DFT results

## orthorhombic NiRh$_4$Sb$_3$Sr$_2$ in #21, rhodium-site platinum ($\mathrm{Pt_{Rh}}$) (site 2 of 3), substituted fraction x = 1/12
GGA-PBEsol results
ΔE$_{sub}$: 0.1 eV

## cubic Mg$_2$Si in #225, magnesium-site palladium ($\mathrm{Pd_{Mg}}$), substituted fraction x = 1/32
HSE06 hybrid DFT results
remark: doubtful: it includes the strain energy of another functional's geometry
ΔE$_{sub}$: 0.4 eV

## tetragonal Mo$_2$TaVW$_4$ in #115, tantalum-site zirconium ($\mathrm{Zr_{Ta}}$), substituted fraction x = 1/4
r²SCAN+SOC results
ΔE$_{sub}$: 0.8 eV

## triclinic Cd$_2$SSe in #2, sulfur-site phosphorus ($\mathrm{P_{S}}$) (site 1 of 2), substituted fraction x = 1/9
HSE06 hybrid DFT results
remark: doubtful: it includes the strain energy of another functional's geometry
ΔE$_{sub}$: 2.5 eV

## trigonal Mo$_3$S$_6$Te$_2$W in #156, molybdenum-site rhenium ($\mathrm{Re_{Mo}}$) (site 1 of 3), substituted fraction x = 1/9
rVV10 results
ΔE$_{sub}$: 1.7 eV

## monoclinic At$_4$Ta in #12, astatine-site tellurium ($\mathrm{Te_{At}}$) (site 3 of 3), substituted fraction x = 1/24
PET-MAD-S 1.6+D3(BJ) (machine-learned potential) results
ΔE$_{sub}$: 0.8 eV

## tetragonal BaRh$_4$Si$_4$ in #87, silicon-site germanium ($\mathrm{Ge_{Si}}$), substituted fraction x = 1/12
r2SCAN meta-GGA results
ΔE$_{sub}$: 0.6 eV

## infinite-layer CaCuO$_2$, calcium-site niobium ($\mathrm{Nb_{Ca}}$), substituted fraction x = 1/8
HSE06 hybrid DFT results
remark: doubtful: this method may have relaxed the cell to another structure than the given one
ΔE$_{sub}$: -0.5 eV

## tetragonal SiTa$_2$ in #140, silicon-site indium ($\mathrm{In_{Si}}$), substituted fraction x = 1/8
BEEF-vdW results
ΔE$_{sub}$: 3.6 eV

## Sr5Bi3 in P63/mcm, Ge substituting for Bi, 1 in 12
HSE06 hybrid DFT results
ΔE$_{sub}$: 1.2 eV

## Rb5NaO2Te in P4/mmm, Cl substituting for Te, 1 in 4
GGA-PBEsol results
ΔE$_{sub}$: -0.8 eV

## monoclinic N$_6$TiY$_5$ in #12, nitrogen-site oxygen ($\mathrm{O_{N}}$) (site 1 of 2), substituted fraction x = 1/18
r2SCAN meta-GGA results
ΔE$_{sub}$: -2.8 eV

## Bi3InSe6 in P21/m, S substituting for Se (site 2 of 6), 1 in 24
DFT-LDA results
remark: doubtful: it includes the strain energy of another functional's geometry
ΔE$_{sub}$: -0.1 eV

## Nb4WC2N3 in P-6m2, Hf substituting for W, 1 in 4
r²SCAN+SOC results
ΔE$_{sub}$: -2.8 eV

## B11 AgTi in #129, titanium-site tungsten ($\mathrm{W_{Ti}}$), substituted fraction x = 1/16
GGA-PBEsol results
ΔE$_{sub}$: 1.1 eV

## cubic ErPt$_2$ in #227, erbium-site zirconium ($\mathrm{Zr_{Er}}$), substituted fraction x = 1/8
GGA-PBEsol results
remark: not the ground state; doubtful
ΔE$_{sub}$: 0.9 eV

## Hf5Si3 in P63/mcm, Li substituting for Si, 1 in 12
r2SCAN meta-GGA results
ΔE$_{sub}$: 3.3 eV

## rhombohedral Al$_3$Ga$_2$N$_4$P in #160, nitrogen-site carbon ($\mathrm{C_{N}}$) (site 3 of 4), substituted fraction x = 1/12
r²SCAN+D4+SOC results
ΔE$_{sub}$: 1.8 eV

## high-pressure clinoenstatite (MgSiO3) in C2/c, Ag substituting for Si, 1 in 8
r²SCAN+rVV10 results
remark: doubtful: it includes the strain energy of another functional's geometry
ΔE$_{sub}$: 11.9 eV

## trigonal Al$_5$Co in #164, aluminum-site gallium ($\mathrm{Ga_{Al}}$) (site 2 of 3), substituted fraction x = 1/20
rVV10 results
ΔE$_{sub}$: 0.4 eV

## tetragonal Cu$_2$ZnZr$_2$ in #127, zinc-site mercury ($\mathrm{Hg_{Zn}}$), substituted fraction x = 1/6
r²SCAN+SOC results
remark: doubtful: it includes the strain energy of another functional's geometry
ΔE$_{sub}$: -0.4 eV

## Bi4Ge3O12 in I-43d, Ag substituting for Ge, 1 in 6
GGA-PBEsol results
ΔE$_{sub}$: 7.2 eV

## orthorhombic Al$_3$As$_8$Ga$_2$In$_3$ in #16, indium-site tin ($\mathrm{Sn_{In}}$) (site 2 of 3), substituted fraction x = 1/6
vdW-DF3-opt2 results
remark: doubtful: it includes the strain energy of another functional's geometry
ΔE$_{sub}$: 0.8 eV

## chalcopyrite CdP$_2$Sn, tin-site palladium ($\mathrm{Pd_{Sn}}$), substituted fraction x = 1/8
GGA-PBEsol results
ΔE$_{sub}$: 1.2 eV

## monoclinic Cu$_2$HgS$_2$SiTe$_2$ in #5, copper-site zinc ($\mathrm{Zn_{Cu}}$), substituted fraction x = 1/8
GGA-PBEsol results
remark: doubtful
ΔE$_{sub}$: 0.1 eV

## orthorhombic BN$_2$Zr$_4$ in #63, nitrogen-site fluorine ($\mathrm{F_{N}}$), substituted fraction x = 1/12
r2SCAN meta-GGA results
ΔE$_{sub}$: 0.1 eV

## tetragonal Mo$_2$NbW$_5$ in #139, niobium-site scandium ($\mathrm{Sc_{Nb}}$), substituted fraction x = 1/4
r²SCAN+rVV10 results
ΔE$_{sub}$: 0.9 eV

## La2Co3RuGe4 in C222, Al substituting for Co (site 2 of 3), 1 in 9
GGA-PBEsol results
ΔE$_{sub}$: 0.3 eV

## orthorhombic AsNb$_{10}$Sn$_3$Ta$_2$ in #47, tin-site magnesium ($\mathrm{Mg_{Sn}}$) (next to 10 Nb and 2 Ta), substituted fraction x = 1/6
GGA-PBEsol results
ΔE$_{sub}$: 2.0 eV

## tetragonal Al$_4$Cu$_5$ in #139, copper-site nickel ($\mathrm{Ni_{Cu}}$) (next to 4 Al and 8 Cu), substituted fraction x = 1/15
SevenNet-l3i5 (machine-learned potential) results
ΔE$_{sub}$: -0.5 eV

## orthorhombic S$_3$TeZn$_4$ in #38, tellurium-site selenium ($\mathrm{Se_{Te}}$), substituted fraction x = 1/4
vdW-DF2 results
remark: doubtful: it includes the strain energy of another functional's geometry
ΔE$_{sub}$: -0.9 eV

## triclinic AlAsCa$_2$Ge in #2, arsenic-site lead ($\mathrm{Pb_{As}}$), substituted fraction x = 1/6
GGA-PBEsol results
ΔE$_{sub}$: 2.3 eV